RbCd$_2$InBr$_6$ [C2/c] was studied in r²SCAN+rVV10, where its average QTAIM atomic volume of Rb equals 29.0 Å^3, its average QTAIM atomic volume of Cd equals 19.5 Å^3, its average QTAIM atomic volume of In equals 29.1 Å^3 and its average QTAIM atomic volume of Br equals 38.8 Å^3.
Within r²SCAN+rVV10, CsLiPaTe$_4$ [P2$_1$/m] is found to have an average QTAIM atomic volume of Cs of 38.8 Å^3, an average QTAIM atomic volume of Li of 3.7 Å^3, an average QTAIM atomic volume of Pa of 22.2 Å^3 and an average QTAIM atomic volume of Te of 43.1 Å^3.
Within r²SCAN+U, MgTiSn(PO$_4$)$_3$ [R3c] is found to have an average QTAIM atomic volume of Mg of 5.4 Å^3, an average QTAIM atomic volume of Ti of 8.1 Å^3, an average QTAIM atomic volume of Sn of 9.6 Å^3, an average QTAIM atomic volume of P of 2.8 Å^3 and an average QTAIM atomic volume of O of 15.9 Å^3.
Yb$_2$Au$_2$Pb [P4/mbm] was studied in DFT-r2SCAN, where its average QTAIM atomic volume of Yb equals 16.5 Å^3, its average QTAIM atomic volume of Au equals 27.8 Å^3 and its average QTAIM atomic volume of Pb equals 32.0 Å^3.
Pt$_2$NbGa [P6$_3$/mmc] was studied in DFT-r2SCAN, where its average QTAIM atomic volume of Pt equals 19.9 Å^3, its average QTAIM atomic volume of Nb equals 13.6 Å^3 and its average QTAIM atomic volume of Ga equals 12.2 Å^3.
Y$_2$Co$_5$Ge$_4$ [Fmmm] was studied in DFT-r2SCAN, where its average QTAIM atomic volume of Y equals 15.6 Å^3, its average QTAIM atomic volume of Co equals 14.7 Å^3 and its average QTAIM atomic volume of Ge equals 17.0 Å^3.
Within DFT-r2SCAN, BaSn$_2$ [P$\bar{3}$m1] is found to have an average QTAIM atomic volume of Ba of 30.5 Å^3 and an average QTAIM atomic volume of Sn of 38.7 Å^3.
Sc3Au4Zn [P4/mmm] was studied in DFT-r2SCAN, where its average QTAIM atomic volume of Sc equals 10.8 Å^3, its average QTAIM atomic volume of Au equals 25.5 Å^3 and its average QTAIM atomic volume of Zn equals 13.0 Å^3.